Task: estimate the DFT-r2SCAN result for the (011) surface of BiAs2P7 (P21/c).
Answer: surface energy 0.04 J/m²

Q: What does DFT-r2SCAN give for the (001) surface of Ir2Ga2Sn (P-4c2)?
A: The surface energy is 1.42 J/m².

Task: estimate the DFT-r2SCAN result for a (111)-oriented B1 Nb2 surface (I4/mcm).
Answer: surface energy 3.04 J/m²

Task: estimate the r²SCAN+rVV10 result for a (221)-oriented Fe3 Pt1 surface (Pm-3n).
Answer: surface energy 2.67 J/m²

Task: estimate the r²SCAN+rVV10 result for a (102)-oriented Br1 Cl1 Mn1 surface (Pmmn).
Answer: surface energy 0.21 J/m²

Q: What does r²SCAN+rVV10 give for a (01-18)-oriented Al1 Cd1 Sb1 Te1 surface (R3m)?
A: The surface energy is 0.55 J/m².

Task: estimate the r²SCAN+rVV10 result for a (100)-oriented Ga1 In3 Nb4 Pt4 surface (P-43m) (remark: may be polar).
Answer: surface energy 2.35 J/m²

Task: estimate the DFT-r2SCAN result for the (101) surface of LiHg2InS4 (I-4) (remark: may be polar).
Answer: surface energy 0.45 J/m²

Task: estimate the DFT-r2SCAN result for a (101)-oriented Ca1 La1 Li1 O6 W1 surface (P21).
Answer: surface energy 0.88 J/m²

Q: What does DFT-r2SCAN give for a (0001)-oriented Be3 N3 Ta1 surface (P-6m2)?
A: The surface energy is 2.35 J/m².

Q: What does DFT-r2SCAN give for a (111)-oriented La1 P2 Rh2 surface (P4/nmm)?
A: The surface energy is 1.08 J/m².

Task: estimate the DFT-r2SCAN result for a (010)-oriented Cu3 Ir8 Li4 Sb4 Sc3 Sn6 Zr7 surface (Pm) (remark: may be polar).
Answer: surface energy 1.58 J/m²

Task: estimate the DFT-r2SCAN result for a (331)-oriented Ir1 Mg1 Os1 Ti1 surface (F-43m).
Answer: surface energy 2.52 J/m²

Q: What does r²SCAN+rVV10 give for a (201)-oriented Ir1 K1 Te3 surface (P21/m)?
A: The surface energy is 0.44 J/m².

Q: What does DFT-r2SCAN give for the (0001) surface of Ta3Au2N2 (P63/mmc)?
A: The surface energy is 1.09 J/m².

Task: estimate the r²SCAN+rVV10 result for a (001)-oriented Nb2 O8 W1 surface (P21/m).
Answer: surface energy 0.78 J/m²